DFT results

[PBEsol] diffusion of the Al self-interstitial along the Σ9 (221)[1-10] symmetric tilt grain boundary in CsCl-type RuAl (remark: not checked against measurements; the defect's lowest form includes an antisite, and might come apart): segregation energy relative to the same defect in bulk RuAl (negative = favourable) = -5.26 eV